Calculations on Zn₃Hg₃SSe₅ (P3m1) (+2.4% biaxial strain in the (0001) plane) with r2SCAN yield a strain normal to the (0001) plane of -1.778 %.
Calculations on Y₃La₅Sb₈ (R3̄m) (+0.75% biaxial strain in the (0001) plane) with r2SCAN yield a strain normal to the (0001) plane of -0.672 %.
Calculations on Hf₃SSe₂Te₃ (P3m1) (+1.6% biaxial strain in the (0001) plane) with r2SCAN+rVV10 yield a strain normal to the (0001) plane of -0.906 %.
With r2SCAN, we obtain for Ga₆P₂AsSb₃ (P3m1) (+2% biaxial strain in the (0001) plane) a strain normal to the (0001) plane of -0.850 %.